First-principles data

Y2Si3N4O3 (P-421m), (100) surface, 7.6 Å film by DFT (PBEsol) -> mean nearest-neighbour distance 1.732 angstrom, vertical distance between the film's topmost and bottommost nuclei 6.392 angstrom, minimum distance between any two atoms 1.583 angstrom
theta-TaN(11-20) surface, 8.8 Å thick layer by DFT (PBEsol) -> mean nearest-neighbour distance 2.145 angstrom, vertical distance between the film's topmost and bottommost nuclei 7.142 angstrom, minimum distance between any two atoms 2.050 angstrom